Computed values

r²SCAN+rVV10//rev-vdW-DF2 gives HCO on Ru(0001) with 5.9 preadsorbed Cl atoms per nm² (simulation cell of 1.02 nm² in the surface plane) (remark: the same calculation in rev-vdW-DF2 missed its lab check on clean surfaces; an adsorbed state may be short-lived) a change in adsorption energy relative to the clean surface (positive = weaker binding) of 0.28 eV.
RPBE//rev-vdW-DF2 gives Ni(iPr-dad)2 adsorbed on Ni/Si-terminated NiSi(111) precovered with 7.8 Ni per nm² (1.54 nm² cell, iPr-dad: 1,4-diisopropyl-1,4-diazabutadiene) (remark: the same calculation in rev-vdW-DF2 missed its lab check on clean surfaces; it binds differently on the clean surface) a change in adsorption energy relative to the clean surface (positive = weaker binding) of -1.10 eV.
rev-vdW-DF2 gives SiH3N(CH3)2 on the Si-terminated (10-12) surface of TaSi2 precovered with 6.5 I/nm² (simulation cell of 1.53 nm² in the surface plane) (remark: this method missed its lab check on clean surfaces; the surface itself rearranges; an adsorbed state may be short-lived; it may split as it lands; the search may have missed a lower arrangement of the layer; it binds differently on the clean surface) a change in adsorption energy relative to the clean surface (positive = weaker binding) of 1.22 eV.
RPBE//rev-vdW-DF2 predicts that Rh(CH2CHCH2)3 adsorbed on Rh(211) precovered with 7.9 O per nm² (1.78 nm² cell) (remark: the same calculation in rev-vdW-DF2 missed its lab check on clean surfaces; an adsorbed state may be short-lived; it may split as it lands; it binds differently on the clean surface) has a change in adsorption energy relative to the clean surface (positive = weaker binding) of 2.51 eV.
r²SCAN+rVV10//rev-vdW-DF2 gives AlH(CH3) on Al/Ni-terminated NiAl(110) with preadsorbed acac (2.4 nm⁻²) (1.64 nm² cell, acac: acetylacetonate) (remark: the same calculation in rev-vdW-DF2 missed its lab check on clean surfaces; the clean surface's cell may differ in width) a change in adsorption energy relative to the clean surface (positive = weaker binding) of -0.42 eV.
r²SCAN+rVV10//rev-vdW-DF2 gives Mo((CH3)3CN)2Cl2 adsorbed on Mo(110) precovered with 11.4 H per nm² (simulation cell of 1.75 nm² in the surface plane) (remark: the same calculation in rev-vdW-DF2 missed its lab check on clean surfaces; an adsorbed state may be short-lived; it may split as it lands) a change in adsorption energy relative to the clean surface (positive = weaker binding) of 1.31 eV.
RPBE//rev-vdW-DF2 gives C2H5 on Me-amd-precovered Ir(111) (2.5 Me-amd/nm²) (1.61 nm² cell, Me-amd: N,N'-dimethylacetamidinate) (remark: the same calculation in rev-vdW-DF2 missed its lab check on clean surfaces; the clean surface's cell may differ in width) a change in adsorption energy relative to the clean surface (positive = weaker binding) of 0.44 eV.
r²SCAN+rVV10//rev-vdW-DF2 predicts that SiI2 on the Si-terminated (110) surface of Mo3Si precovered with 4.4 Cl/nm² (simulation cell of 1.35 nm² in the surface plane) (remark: the same calculation in rev-vdW-DF2 missed its lab check on clean surfaces; an adsorbed state may be short-lived) has a change in adsorption energy relative to the clean surface (positive = weaker binding) of -0.16 eV.